According to rVV10, an atomically thin sheet of GeSSeSn [Pm] (1L nanosheet) has an average distance from each atom to its closest neighbor of 2.575 Å, an out-of-plane distance between the outermost atoms of 2.718 Å, a unit cell dimension a of 4.057 Å and a lattice constant b of 4.353 Å.